Calculated properties

| compound | symmetry | case | functional | result |
|---|---|---|---|---|
| hexagonal Ca1 H6 K1 La1 | P6̄ | - | r²SCAN | formation energy -0.58 eV/atom |
| monoclinic Cd2 Mn1 O6 Os1 | P2₁/m | - | r²SCAN | largest local moment 3.21 μ_B; saturation magnetization 0.00 T; energy of the lowest non-ferromagnetic order relative to the ferromagnetic state -85 meV per magnetic atom |
| trigonal Fe3 Na2 O5 | P3̄m1 | - | PBE+U | average volume per atom 11.3 A^3/atom |
| Fe2GeN3 | Cc | - | r²SCAN | formation energy -0.12 eV/atom |
| cubic Al1 F6 Rb2 Tl1 | Fm3̄m | - | r²SCAN | formation energy -3.18 eV/atom |
| monoclinic Au4 Cs1 Cu3 Mn1 | Cm | - | r²SCAN | G-modulus 17 GPa; Young's modulus of elasticity 48 GPa |
| monoclinic S3 Sn1 Tl2 | C2/m | - | r²SCAN | formation energy -0.50 eV/atom |
| hexagonal Cs1 Lu2 O4 Rb1 | P6̄m2 | - | HSE06 | computed minimum direct energy gap 4.69 eV |
| tetragonal Nb3 Sn1 Ti4 | P4/mmm | - | PBE | ρ_calc 6.88 g cm⁻³; energy of cohesion 5.77 eV/atom; density of states at the Fermi level 1.24 per eV per atom |
| trigonal Al2 Ir1 O6 | P3̄1m | - | r²SCAN | formation energy -2.08 eV/atom |
| tetragonal Cs1 Fe2 P2 | I4/mmm | nonmagnetic calculation | r²SCAN | average volume per atom 20.4 A^3/atom |
| Na(HF)2F·H2O | Cc | - | r2SCAN+rVV10 | computed minimum vertical gap of the isolated monolayer minus its band gap 0.02 eV; single-layer E_vac − E_VBM (E_vac − E_F for a metal) 8.30 eV; vacuum potential step across an isolated monolayer 0.00 eV; computed ΔE_g (free-standing 1L − bulk) 0.54 eV; total magnetic moment per area of an isolated single layer 0 μB per nm² |
| ThMnCuGe2 | Cmme | - | r²SCAN | ρ_calc 9.04 g cm⁻³; E_hull (compound itself excluded from the hull) 32 meV per atom; energy of cohesion 4.69 eV/atom; density of states at the Fermi level 0.39 per eV per atom |
| rhombohedral Ca2 Mo3 O8 | R3m | - | an optimally tuned hybrid with spin-orbit coupling | computed bandgap energy 2.21 eV |
| orthorhombic Ag1 Li1 O2 | Cmme | - | r²SCAN | ρ_calc 5.39 g cm⁻³; E_hull (compound itself excluded from the hull) 39 meV per atom |
| monoclinic Co1 Nb1 Te2 | P2₁/c | - | PBEsol+DMFT at 600 K with a fixed double counting, paramagnetic | DMFT gap in the paramagnetic phase 0.0 eV; mass renormalisation factor within DMFT 1.4; DMFT electronic specific heat coefficient per formula unit 12.2 mJ/(mol K²); largest equal-time local moment ⟨m_z²⟩^(1/2) from dynamical mean-field theory (DMFT) 1.75 μ_B; largest long-lived local moment along one axis in paramagnetic DMFT 0.4 μ_B |
| monoclinic BaHPO₄·H₂O | P2₁ | - | an optimally tuned hybrid (PBE-based) | optimally tuned α_SR 35.3 %; spread of the Wannier function used for tuning 1.15 Å² |
| hexagonal Li1 Ni1 S3 Sc1 | P6₃22 | - | r2SCAN+rVV10 | ρ_calc 3.48 g cm⁻³; E_hull (compound itself excluded from the hull) 84 meV per atom; energy of cohesion 4.77 eV/atom |
| monoclinic Co1 F6 Fe1 | P2/c | - | r2SCAN+U fit to orders | magnon bandwidth W from a fit to the energies of magnetic configurations 73 meV; Weiss temperature θ from a fit to spin-configuration energies -577 K; magnon velocity v_m by energy-mapping analysis 20.9 km/s; mean-field Néel temperature T_N from energy mapping 553 K |
| LiOH·2H2O | P1 | - | r2SCAN+rVV10 | formation energy -1.25 eV/atom |
| orthorhombic As1 Bi1 K2 Pt1 | Amm2 | - | r²SCAN | net magnetic moment μ 0.00 μB/atom |
| RbH2SBr | Pmma | - | G0W0 from r2SCAN, before the exciton | one-shot GW bandgap before subtracting the exciton binding energy 7.02 eV |
| tetragonal Au2 Cs1 Sc2 | I4/mmm | - | PBE | ρ_calc 5.83 g cm⁻³; E_hull (compound itself excluded from the hull) 371 meV per atom; energy of cohesion 3.29 eV/atom; density of states at the Fermi level 1.05 per eV per atom |
| tetragonal Ag1 Al1 Te4 Zn2 | I4̄2m | - | r²SCAN | ρ_calc 5.44 g cm⁻³; E_hull (compound itself excluded from the hull) 5 meV per atom; energy of cohesion 2.81 eV/atom |